DFT results

Crystal & Case & Functional & Remark & Result \\
\hline
clean (100) surface of TiN & MoO2Cl2 adsorbed on a full inhibitor layer of aniline (bound by aniline → C6H6N* + ½ H2; 4.5 per nm²), less one molecule per cell,, 1.78 nm² cell & transition-state theory on optB88-vdW//r²SCAN+rVV10 & not checked against measurements; with estimated vibrations & Arrhenius activation energy for molecular desorption (400 °C) 3.65 eV; log10 of the rate constant for non-dissociative desorption in s⁻¹ at 250 °C -16.1; log10 of the rate constant for non-dissociative desorption in s⁻¹ at 400 °C -8.3; log10 of the rate constant for non-dissociative desorption in s⁻¹ at 550 °C -3.3 \\
clean Cu(111) surface & tetrakis(dimethylamido)hafnium adsorbed on a full inhibitor layer of pyridine (bound by pyridine → C5H4N* + ½ H2; 4.7 per nm²), less one molecule per cell,, 1.48 nm² cell & transition-state theory on optB88-vdW//r²SCAN+rVV10 & not checked against measurements; with estimated vibrations & Arrhenius activation energy for molecular desorption (250 °C) 1.06 eV; log10 of the rate constant for non-dissociative desorption in s⁻¹ at 150 °C 6.5; log10 of the rate constant for non-dissociative desorption in s⁻¹ at 250 °C 8.9; log10 of the rate constant for non-dissociative desorption in s⁻¹ at 350 °C 10.5 \\
SiOCH, modeled as methylated amorphous SiO$_{2}$ with 2.8 Si-CH$_{3}$ and 1.4 OH per nm² & (1-ethyl-1,4-cyclohexadiene)(ethylbenzene)ruthenium adsorbed on a full inhibitor layer of acetic acid (bound by AcOH + OH* → C2H3O2* + H2O; 0.7 per nm²), 1.45 nm² cell & transition-state theory on ωB97M-V//r²SCAN+rVV10 & not checked against measurements; crowded by its periodic images; one patch of a glass that a learned potential made; the slab may have a lower form; with estimated vibrations & Arrhenius activation energy for molecular desorption (250 °C) 0.79 eV; log10 of the rate constant for non-dissociative desorption in s⁻¹ at 150 °C 9.7; log10 of the rate constant for non-dissociative desorption in s⁻¹ at 250 °C 11.5; log10 of the rate constant for non-dissociative desorption in s⁻¹ at 350 °C 12.7 \\
amorphous MoO3 with 4.1 OH per nm² (a model of molybdenum's native oxide) & tetrakis(dimethylamido)hafnium adsorbed on a full inhibitor layer of ethanol (bound by EtOH + OH* → C2H5O* + H2O; 3.4 per nm²), 1.46 nm² cell & transition-state theory on rev-vdW-DF2//r²SCAN+rVV10 & not checked against measurements; one patch of a glass that a learned potential made; with estimated vibrations & Arrhenius activation energy for molecular desorption (250 °C) 1.19 eV; log10 of the rate constant for non-dissociative desorption in s⁻¹ at 150 °C 6.2; log10 of the rate constant for non-dissociative desorption in s⁻¹ at 250 °C 8.9; log10 of the rate constant for non-dissociative desorption in s⁻¹ at 350 °C 10.8 \\
bare Ru(0001) & pentakis(dimethylamido)tantalum adsorbed on a full inhibitor layer of acetylacetone (enol) (bound by Hacac → C5H7O2* + ½ H2; 2.5 per nm²), less one molecule per cell,, 1.57 nm² cell & transition-state theory on rev-vdW-DF2//r²SCAN+rVV10 & not checked against measurements; with estimated vibrations & Arrhenius activation energy for molecular desorption (250 °C) 0.82 eV; log10 of the rate constant for non-dissociative desorption in s⁻¹ at 150 °C 9.8; log10 of the rate constant for non-dissociative desorption in s⁻¹ at 250 °C 11.7; log10 of the rate constant for non-dissociative desorption in s⁻¹ at 350 °C 13.0 \\
(0001) surface of wurtzite CoO bearing 5.7 bridging OH groups per square nanometre, representing cobalt native oxide & MoOF4 adsorbed, 1.40 nm² cell & transition-state theory on HSE06-D3(BJ)//r²SCAN+rVV10 & not checked against measurements; includes a rearrangement of the surface & Arrhenius activation energy for molecular desorption (250 °C) 2.73 eV; log10 of the rate constant for non-dissociative desorption in s⁻¹ at 150 °C -14.9; log10 of the rate constant for non-dissociative desorption in s⁻¹ at 250 °C -8.7; log10 of the rate constant for non-dissociative desorption in s⁻¹ at 350 °C -4.5; log10 of the rate constant for non-dissociative desorption in s⁻¹ at 450 °C -1.5 \\
clean W(110) surface & MoO2Cl2 adsorbed on a full inhibitor layer of pyridine (bound by pyridine → C5H4N* + ½ H2; 4.7 per nm²), 1.48 nm² cell & transition-state theory on rev-vdW-DF2//r²SCAN+rVV10 & not checked against measurements; it binds more strongly between the inhibitors; the adsorbed precursor is ionized, so this holds only at about one per cell; with estimated vibrations & Arrhenius activation energy for molecular desorption (400 °C) 0.68 eV; log10 of the rate constant for non-dissociative desorption in s⁻¹ at 250 °C 9.8; log10 of the rate constant for non-dissociative desorption in s⁻¹ at 400 °C 11.3; log10 of the rate constant for non-dissociative desorption in s⁻¹ at 550 °C 12.2 \\
a-HfO$_{2}$ (6.7 OH/nm²) & MoCl5 adsorbed on a full inhibitor layer of aniline (bound by aniline + OH* → C6H6N* + H2O; 4.2 per nm²), less one molecule per cell,, 1.19 nm² cell & transition-state theory on optB88-vdW//r²SCAN+rVV10 & not checked against measurements; one patch of a glass that a learned potential made; with estimated vibrations & Arrhenius activation energy for molecular desorption (400 °C) 1.56 eV; log10 of the rate constant for non-dissociative desorption in s⁻¹ at 250 °C 4.3; log10 of the rate constant for non-dissociative desorption in s⁻¹ at 400 °C 7.7; log10 of the rate constant for non-dissociative desorption in s⁻¹ at 550 °C 9.8 \\
amorphous Si$_{3}$N$_{4}$ surface with 4.3 NH$_{2}$ nm⁻² and 4.3 NH nm⁻² & HfCl4 adsorbed on a full inhibitor layer of benzoic acid (bound by PhCOOH + NH2* → C7H5O2* + NH3; 4.3 per nm²), less one molecule per cell,, 1.16 nm² cell & transition-state theory on rev-vdW-DF2//r²SCAN+rVV10 & not checked against measurements; one patch of a glass that a learned potential made; the slab has a lower form; with estimated vibrations & Arrhenius activation energy for molecular desorption (250 °C) 0.40 eV; log10 of the rate constant for non-dissociative desorption in s⁻¹ at 150 °C 11.7; log10 of the rate constant for non-dissociative desorption in s⁻¹ at 250 °C 12.6 \\
clean Mo(110) surface & triethylaluminium adsorbed, 1.12 nm² cell & transition-state theory on rev-vdW-DF2//r²SCAN+rVV10 & this method missed its lab check on desorption & Arrhenius activation energy for molecular desorption (250 °C) 2.28 eV; log10 of the rate constant for non-dissociative desorption in s⁻¹ at 150 °C -7.3; log10 of the rate constant for non-dissociative desorption in s⁻¹ at 250 °C -2.1; log10 of the rate constant for non-dissociative desorption in s⁻¹ at 350 °C 1.4; log10 of the rate constant for non-dissociative desorption in s⁻¹ at 450 °C 3.9 \\
a-Ta$_{2}$O$_{5}$ (4.7 OH/nm²) & HfCl4 adsorbed, 1.27 nm² cell & transition-state theory on r²SCAN+rVV10 & not checked against measurements; one patch of a glass that a learned potential made; the slab has a lower form & Arrhenius activation energy for molecular desorption (250 °C) 2.10 eV; log10 of the desorption prefactor of the molecularly adsorbed species in s⁻¹ at 250 °C 17.9; log10 of the rate constant for non-dissociative desorption in s⁻¹ at 150 °C -7.1; log10 of the rate constant for non-dissociative desorption in s⁻¹ at 250 °C -2.3; log10 of the rate constant for non-dissociative desorption in s⁻¹ at 350 °C 0.9; log10 of the rate constant for non-dissociative desorption in s⁻¹ at 450 °C 3.2 \\
amorphous WO$_{3}$ with 4.1 OH/nm² (model of the native oxide on W) & MoO2Cl2 adsorbed on a full inhibitor layer of butanethiol (bound by BuSH + OH* → C4H9S* + H2O; 4.1 per nm²), less one molecule per cell,, 1.46 nm² cell & transition-state theory on optB88-vdW//r²SCAN+rVV10 & not checked against measurements; one patch of a glass that a learned potential made; with estimated vibrations & Arrhenius activation energy for molecular desorption (400 °C) 0.96 eV; log10 of the rate constant for non-dissociative desorption in s⁻¹ at 250 °C 8.7; log10 of the rate constant for non-dissociative desorption in s⁻¹ at 400 °C 10.8; log10 of the rate constant for non-dissociative desorption in s⁻¹ at 550 °C 12.1 \\